First-principles data

At the r2SCAN+rVV10 level, Zr substituting for Sc in B₄CaSc (P6/mmm) (substitution level 1/4) shows a density of states within about 0.4 eV of the Fermi energy of 0.227 states/eV per atom. At the PBEsol level, Bi substituting for Sn (site 2 of 4) in Au6CuInSn8 (P-3m1) (1 in 24) (remark: doubtful) shows a density of states within about 0.4 eV of the Fermi energy of 0.364 states/eV per atom. At the MS2 level, Al₄CuTi (I4/mmm) shows a density of states within about 0.4 eV of the Fermi energy of 0.727 states/eV per atom. According to LDA, Sb substituting for Si (site 1 of 2) in AgCaLaSi₃ (Fmmm) (substitution level 1/12) has a density of states within about 0.4 eV of the Fermi energy of 0.343 states/eV per atom. At the HISS level, a neutral Ta-on-W antisite in Ta2WCN2 (P3m1) (24-atom cell) shows a density of states within about 0.4 eV of the Fermi energy of 0.154 states/eV per atom. At the r2SCAN level, YZrSb (I4/mmm) shows a density of states within about 0.4 eV of the Fermi energy of 0.909 states/eV per atom. According to r2SCAN, Na substituting for Mn in D019 Mn3Ga (P63/mmc) (1 in 18) (remark: not the ground state) has a density of states within about 0.4 eV of the Fermi energy of 0.705 states/eV per atom, an electron spin polarization in an energy window around EF of -48.68 %, a total spin moment per cell of 62.02 μ_B and a largest on-site spin moment of 3.822 μ_B. At the SCAN+rVV10 level, Mo substituting for W in C₂N₃Nb₄W (P-6m2) (substitution level 1/4) shows a density of states within about 0.4 eV of the Fermi energy of 0.327 states/eV per atom. According to r2SCAN+rVV10, Ta3V3FeIr (R3) has a density of states within about 0.4 eV of the Fermi energy of 0.681 states/eV per atom and a ΔE_mix vs. Pm-3 V₆FeIr and Pm-3 Ta₆FeIr of 30.25 meV/atom. At the HSE06 level, L12 Pd₃V shows a density of states within about 0.4 eV of the Fermi energy of 0.470 states/eV per atom, an electron spin polarization in an energy window around EF of 17.58 % and a largest on-site spin moment of 2.082 μ_B. According to r2SCAN, a neutral Sc-on-Zr antisite in CuSc₄Zr (P4/mmm) (supercell size: 24 atoms) has a density of states within about 0.4 eV of the Fermi energy of 1.267 states/eV per atom. At the HISS level, Y substituting for Ca in CaIn₅Zn (P4/mmm) (substitution level 1/4) shows a density of states within about 0.4 eV of the Fermi energy of 0.327 states/eV per atom.